Calculated properties

hexagonal ReW3S8 in P-6m2, +1.5% biaxial strain in (0001), no Poisson relaxation by r2SCAN -> calculated electronic band gap 0.00 eV
C5H9F4Hg2NO2 in P1 by HSE06+D3 -> calculated electronic band gap 4.03 eV
rhombohedral LaHAt2 in R3m, at the lattice parameters of LaFAt2 by r²SCAN+D3(BJ) -> calculated electronic band gap 3.07 eV
trigonal TaZrTiSe6 in P3m1, (0001)-plane biaxial strain: +3% by HSE06 -> calculated electronic band gap 0.00 eV
rhombohedral potassium hexafluorobromate in R-3m by PBEsol -> calculated electronic band gap 3.78 eV
cubic krypton in Fm-3m by HSE06+D3 -> calculated electronic band gap 8.65 eV; vs measured: Kr (solid): band gap = 11.6 eV (between occupied and unoccupied single-particle bands)
NaScS2 in P63/mmc by HSE12s -> calculated electronic band gap 2.82 eV
tetragonal NiGeS2 in P4/nmm by HSE06 -> calculated electronic band gap 0.00 eV
monoclinic Pd2BaS4 in P2_1/m, (001)-plane biaxial strain: +0.8% by PBE0-1/3 -> calculated electronic band gap 3.09 eV
trigonal AlGa7Se5S3 in P3m1, at 2 GPa by DD-r²SCANH -> calculated electronic band gap 2.02 eV
Cs2CaZn2S4 in C2/m by evGW0@PBEsol -> calculated electronic band gap 4.04 eV
orthorhombic carbon diselenide in Cmce, at 1 GPa by HSE06+D3 -> calculated electronic band gap 2.70 eV
trigonal V2TeSe6 in P-31m, at the lattice parameters of Sn2TeSe6 by HSE12 -> calculated electronic band gap 0.00 eV
orthorhombic NiMnSeS in Pmm2, +2% [010] uniaxial strain, lateral dimensions fixed by PBEsol+DMFT -> calculated electronic band gap 0.00 eV
monoclinic Cu21Ir2Al in P2/m by EV93 -> calculated electronic band gap 0.00 eV
triclinic BaSi7P10 in P1, (001)-plane biaxial strain: -0.8% by PBE0 -> calculated electronic band gap 1.98 eV